First-principles data

SOGGA predicts that a (10-10) film of Mg3Ir2PdIn3 (about 13 Å thick (on the ordered crystal's own axes), with Hg for the outermost In) has a vacuum work function of 4.18 eV.

HSE12 gives a film, in (101) orientation, of PtIn2 (roughly 11 Å in thickness, outermost In sites occupied by Cd) a vacuum work function of 4.33 eV.

DFT (r2SCAN) predicts that the (100) surface of Ta2Rh3 [Fdd2] (9.4 Å film) has a vacuum work function of 4.73 eV.

hybrid DFT (HSE06) gives the (100) surface of TiRuAgAl [I-4m2] (7.5 Å film) a vacuum work function of 4.13 eV.